Calculated properties

r²SCAN gives a (100) slab of tetragonal Ni<sub>2</sub>KSe<sub>2</sub> (space group #139) (d<sub>slab</sub> = 7.7 Å) a surface energy σ of 0.40 J m⁻².

LDA+U predicts that a (100) slab of monoclinic ZnMg<sub>5</sub>O<sub>6</sub> (space group #12) (d<sub>slab</sub> = 6.3 Å) (remark: doubtful: it includes the strain energy of another functional's geometry) has a surface energy σ of 1.19 J m⁻².

GGA-PBEsol predicts that a (010) slab of monoclinic ordered Mg<sub>0.25</sub>Cd<sub>0.75</sub>S (space group #11) (d<sub>slab</sub> = 9.5 Å) has a surface energy σ of 0.81 J m⁻².

GGA-PBE gives the (100) surface of Ga2Al3As5 (space group Imm2) (4.1 Å film) a surface energy σ of 0.52 J m⁻².